{"formula": "Pd2GeSi", "sg": "Pmc21", "xc": "MACE-MPA-0 (machine-learned potential)", "remark": "without LO-TO splitting", "top zone-centre optical mode [1/cm]": 298}
{"formula": "C15b Laves phase MgCu4Sn", "case": "ε_biax = +2% in the (001) plane", "xc": "SCAN+rVV10", "computed Eg [eV]": 0.00}
{"formula": "trigonal AcCuSeO6", "sg": "P312, trigonal", "xc": "r2SCAN", "remark": "doubtful: two programs disagree under PBEsol", "formation energy per atom [eV/atom]": -1.58}
{"formula": "orthorhombic Hf2CrN3", "sg": "Immm, orthorhombic", "case": "ε_biax = -0.75% in the (001) plane", "xc": "r2SCAN", "lowest zone-center optical phonon frequency (negative if imaginary) [1/cm]": 133.3}